Formula & Space group & Functional & D(E$_F$) [per eV per atom] \\
\hline
CaPd2As2 & I4/mmm & DFT (r2SCAN) & 0.35 \\
As1 S1 Sc2 & P6$_3$/mmc & DFT (r2SCAN) & 0.47 \\
Hf1 Pd5 Si1 & P4/mmm & DFT (r2SCAN) & 0.20 \\
Rh1 Se4 V1 & Cm & r²SCAN+rVV10 & 0.13 \\
Ba2Zn2In & Cmmm & DFT (r2SCAN) & 0.62 \\
Mg4IrAg & C2/m & DFT (r2SCAN) & 0.29 \\
Ba5 Pd1 Rh1 & C2/c & DFT (r2SCAN) & 0.68 \\
LaPdSn3 & Cmmm & DFT (r2SCAN) & 0.28 \\
As3 La2 Ni1 Pd4 & P$\bar{4}$m2 & DFT (r2SCAN) & 0.53 \\
Ba4Mg3Al & P4/mmm & DFT (r2SCAN) & 0.78 \\
LaPdCu4 & P-6m2 & DFT (r2SCAN) & 0.47 \\
YMgIr & P-62m & DFT (r2SCAN) & 0.43 \\
Ga1 Rh3 Y2 & R$\bar{3}$m & DFT (r2SCAN) & 0.45 \\
Ga1 Mg1 Pt1 Ti1 & F$\bar{4}$3m & DFT (r2SCAN) & 0.49 \\
Bi1 La1 Rh2 & R$\bar{3}$m & DFT (r2SCAN) & 0.70 \\
La3AuC & C2/m & DFT (r2SCAN) & 0.53 \\
Re1 Ru1 Ta3 & P4/mmm & DFT (r2SCAN) & 0.57 \\
Am1 Ba2 Cu2 O7 Tl1 & Pmm2 & r²SCAN+U & 0.11 \\
As1 Sr4 & Pm$\bar{3}$m & r²SCAN+rVV10 & 0.60 \\
Ag1 Au1 Te4 & P2/c & r²SCAN+rVV10 & 0.041 \\
Zr4InC2Bi & P-6m2 & DFT (r2SCAN) & 0.27 \\
P2 Se1 Y3 & P$\bar{3}$m1 & DFT (r2SCAN) & 0.21 \\
Ag1 La7 Pt5 & Cmcm & DFT (r2SCAN) & 0.66 \\
Ni6In2N & P4/mmm & DFT (r2SCAN) & 0.70 \\